We ran DFT-HSE06 on Mg on In's site next to Ti on In's site in bixbyite In2O3 (Ia-3) (charge +1, spin 1/2, on the In site with 6 O at a mean 2.18 Å and the In site with 6 O at a mean 2.19 Å, about C1 symmetry, nucleus: Ti with 6 O at 1.93 to 2.06 Å, part of the defect, 1.93 Å from the atom with the most spin) (remark: a lower, rearranged state exists) and found that its N↑ − N↓ in the atom's Voronoi cell is -0.052 electrons, its site-projected net spin of s character (PAW sphere) is -0.003 electrons, its p-projected spin magnetization within the atom's PAW sphere is -0.003 electrons and its Nd↑ − Nd↓ in the atom's PAW sphere is -0.052 electrons.
When the C–Si complex (C(N)–Si(Al)) in AlN (charge +1, spin 1/2, about Cs symmetry, nucleus: Al with 4 N at 1.88 to 1.94 Å, 2.95 Å from the atom with the most spin) is calculated with PBEsol on HSE06 geometries, the N↑ − N↓ in the atom's Voronoi cell is 0.001 electrons.
When a Sn dopant on an Y site (Sn(Y)) in bixbyite O3Y2 (charge 0, spin 1/2, on the Y site with 6 O at a mean 2.28 Å, about S6 symmetry, nucleus: Y with 6 O at 2.25 to 2.33 Å, 4.0 Å from the atom with the most spin, mean of 6 alike) is calculated with DD-PBE0 on HSE06 geometries (remark: this charge is never the stable one), the N↑ − N↓ in the atom's Voronoi cell is 0.004 electrons.
When the Mg–S complex (Mg(Hf)–S(O)) in monoclinic HfO2 (P21/c, no. 14) (charge -1, spin 1/2, on the O site with 3 Hf at a mean 2.08 Å, about C1 symmetry, nucleus: Hf with 6 O at 2.09 to 2.22 Å and 1 S at 2.47 Å, 2.47 Å from the atom with the most spin) is calculated with PBEsol on HSE06 geometries (remark: this charge is never the stable one), the N↑ − N↓ in the atom's Voronoi cell is 0.005 electrons.
We ran DD-PBE0 on HSE06 geometries on a substitutional Cr atom (Cr(Ge)) in Ge (at the measured lattice, charge 0, spin 1, about Td symmetry, nucleus: Ge with 4 Ge at 2.45 Å, 7.97 Å from the atom with the most spin, mean of 12 alike) (remark: may be spin-contaminated) and found that its N↑ − N↓ in the atom's Voronoi cell is -0.008 electrons.
When the Al–Si complex (Al(Si)–Si(N)) in beta-N4Si3 (charge +1, spin 1/2, on the N site with 3 Si at a mean 1.73 Å, about C1 symmetry, nucleus: Si with 4 N at 1.71 to 1.76 Å, 4.13 Å from the atom with the most spin) is calculated with PBEsol on HSE06 geometries (remark: this charge is never the stable one), the N↑ − N↓ in the atom's Voronoi cell is 0.009 electrons.
We ran DFT-HSE06 on a Ru dopant on a Zr site (Ru(Zr)) in baddeleyite (O2Zr) (charge +2, spin 1, about C1 symmetry, nucleus: Zr with 7 O at 2.04 to 2.27 Å, 3.45 Å from the atom with the most spin) (remark: the ground state is unsure) and found that its N↑ − N↓ in the atom's Voronoi cell is 0.002 electrons, its site-projected net spin of s character (PAW sphere) is 0.001 electrons and its p-projected spin magnetization within the atom's PAW sphere is 0.001 electrons.
We ran DFT-HSE06 on the complex formed by a P dopant on a Si site and a vanadium dopant on a Si site in 4H-CSi (P63mc, no. 186) (4H polytype, charge 0, spin 1, on the quasi-cubic site of Si and the quasi-cubic site of Si, about C1 symmetry, nucleus: V with 4 C at 2.01 to 2.06 Å, part of the defect and with the most spin) and found that its N↑ − N↓ in the atom's Voronoi cell is 1.874 electrons, its site-projected net spin of s character (PAW sphere) is 0.016 electrons, its p-projected spin magnetization within the atom's PAW sphere is 0.007 electrons and its Nd↑ − Nd↓ in the atom's PAW sphere is 1.807 electrons.
When N on O's site next to N on O's site in hexagonal La2O3 (P-3m1) (charge -1, spin 1/2, on the O site with 6 La at a mean 2.73 Å and the O site with 4 La at a mean 2.39 Å, about Cs symmetry, nucleus: La with 6 O at 2.35 to 2.74 Å and 1 N at 2.74 Å, 2.74 Å from the atom with the most spin, mean of 2 alike) is calculated with DFT-HSE06 (remark: this charge is never the stable one), the N↑ − N↓ in the atom's Voronoi cell is 0.012 electrons, the site-projected net spin of s character (PAW sphere) is 0.001 electrons, the p-projected spin magnetization within the atom's PAW sphere is 0.005 electrons, the Nd↑ − Nd↓ in the atom's PAW sphere is 0.001 electrons and the f-electron spin density integrated over the atomic PAW sphere is 0.003 electrons.
We ran DD-PBE0 on HSE06 geometries on the C–P complex (C(P)–P(In)) in InP (charge 0, spin 1/2, about Cs symmetry, nucleus: In with 4 P at 2.56 to 2.57 Å, 6.57 Å from the atom with the most spin) and found that its N↑ − N↓ in the atom's Voronoi cell is 0.009 electrons.
We ran PBEsol on HSE06 geometries on an Ag dopant on a Si site (Ag(Si)) in zinc-blende Si0.5Ge0.5 (F-43m, no. 216) (an ordered alloy, charge +1, spin 1, about Cs symmetry, nucleus: Ge with 3 Si at 2.37 to 2.40 Å and 1 Ag at 2.53 Å, 4.16 Å from the atom with the most spin, mean of 2 alike) and found that its N↑ − N↓ in the atom's Voronoi cell is 0.177 electrons.
When the Ga–Ta complex (Ga(Hf)–Ta(Hf)) in ordered Hf0.5Zr0.5O2 (Pc, no. 7) (polar orthorhombic phase, Hf and Zr in alternate (001) planes, charge -1, spin 1/2, about C1 symmetry, nucleus: Ta with 7 O at 1.98 to 2.33 Å, part of the defect and with the most spin) is calculated with DFT-HSE06, the N↑ − N↓ in the atom's Voronoi cell is 0.696 electrons, the site-projected net spin of s character (PAW sphere) is 0.087 electrons, the p-projected spin magnetization within the atom's PAW sphere is 0.001 electrons, the Nd↑ − Nd↓ in the atom's PAW sphere is 0.691 electrons and the f-electron spin density integrated over the atomic PAW sphere is 0.001 electrons.
We ran PBEsol on HSE06 geometries on Zn on Si's site next to interstitial Cr in diamond cubic Si (Fd-3m) (charge +1, spin 3/2, about C3v symmetry, nucleus: Si with 4 Si at 2.35 to 2.37 Å, 6.03 Å from the atom with the most spin, mean of 6 alike) (remark: may be spin-contaminated) and found that its N↑ − N↓ in the atom's Voronoi cell is -0.010 electrons.
When a Ta dopant on a Ga site (Ta(Ga)) in GaP (charge 0, spin 1, about Td symmetry, nucleus: P with 3 Ga at 2.37 Å and 1 Ta at 2.42 Å, 2.42 Å from the atom with the most spin, mean of 4 alike) is calculated with r²SCAN on HSE06 geometries, the N↑ − N↓ in the atom's Voronoi cell is 0.044 electrons.
When a Tc dopant on a Ti site (Tc(Ti)) in tetragonal O3SrTi (charge -1, spin 1, about C2h symmetry, nucleus: Ti with 6 O at 1.87 to 2.00 Å, 3.88 Å from the atom with the most spin, mean of 2 alike) is calculated with DD-PBE0 on HSE06 geometries (remark: some of the distortion may be the host's own), the N↑ − N↓ in the atom's Voronoi cell is -0.039 electrons.
When the Zn–vacancy complex (Zn(Ga)–V(As)) in AsGa (charge -1, spin 1/2, about Cs symmetry, nucleus: Ga with 3 As at 2.51 to 2.64 Å and 1 Ga at 2.88 Å, 3.55 Å from the atom with the most spin, mean of 2 alike) is calculated with PBEsol on HSE06 geometries (remark: this charge is never the stable one), the N↑ − N↓ in the atom's Voronoi cell is 0.045 electrons.
When a Fe dopant on a Hf site (Fe(Hf)) in zircon-type HfO4Si (charge -1, spin 5/2, about D2d symmetry, nucleus: Hf with 8 O at 2.06 to 2.28 Å, 3.56 Å from the atom with the most spin, mean of 4 alike) is calculated with PBEsol on HSE06 geometries, the N↑ − N↓ in the atom's Voronoi cell is 0.004 electrons.
When the N–Zn complex (N(O)–Zn(Ga)) in beta-Ga2O3 (charge +3, spin 1/2, on the Ga site with 4 O at a mean 1.84 Å and the O site with 3 Ga at a mean 1.91 Å, about Cs symmetry, nucleus: Ga with 6 O at 1.86 to 2.25 Å, 2.62 Å from the atom with the most spin) is calculated with DD-PBE0 on HSE06 geometries, the N↑ − N↓ in the atom's Voronoi cell is 0.007 electrons.
We ran PBEsol on HSE06 geometries on Cr on Sn's site in rutile SnO2 (P42/mnm) (charge 0, spin 1, about D2h symmetry, nucleus: Cr with 6 O at 1.93 to 1.96 Å, part of the defect and with the most spin) and found that its N↑ − N↓ in the atom's Voronoi cell is 1.954 electrons.
We ran DD-PBE0 on HSE06 geometries on Tc on Zn's site in wurtzite ZnO (P63mc) (charge +2, spin 1/2, about Cs symmetry, nucleus: Tc with 5 O at 1.84 to 2.15 Å, part of the defect and with the most spin) (remark: the ground state is unsure) and found that its N↑ − N↓ in the atom's Voronoi cell is 0.812 electrons.
We ran DFT-HSE06 on Mo at an interstitial site (Mo(i)) in GaN (charge +1, spin 1/2, about C3v symmetry, nucleus: Ga with 4 N at 1.93 to 1.95 Å, 3.78 Å from the atom with the most spin, mean of 3 alike) and found that its N↑ − N↓ in the atom's Voronoi cell is 0.003 electrons, its site-projected net spin of s character (PAW sphere) is 0.001 electrons and its p-projected spin magnetization within the atom's PAW sphere is 0.003 electrons.
When Ta at an interstitial site (Ta(i)) in alpha-Al2O3 (charge +1, spin 1, about S6 symmetry, nucleus: Ta with 6 O at 2.15 Å and 2 Al at 2.30 Å, part of the defect and with the most spin) is calculated with DFT-HSE06, the N↑ − N↓ in the atom's Voronoi cell is 1.315 electrons, the site-projected net spin of s character (PAW sphere) is 0.121 electrons, the p-projected spin magnetization within the atom's PAW sphere is -0.001 electrons, the Nd↑ − Nd↓ in the atom's PAW sphere is 1.313 electrons and the f-electron spin density integrated over the atomic PAW sphere is 0.001 electrons.
We ran r²SCAN on HSE06 geometries on a Mn dopant on a Si site (Mn(Si)) in sinoite (N2OSi2) (charge 0, spin 3/2, about C1 symmetry, nucleus: Mn with 1 O at 1.77 Å and 3 N at 1.81 to 1.84 Å, part of the defect and with the most spin) and found that its N↑ − N↓ in the atom's Voronoi cell is 2.695 electrons.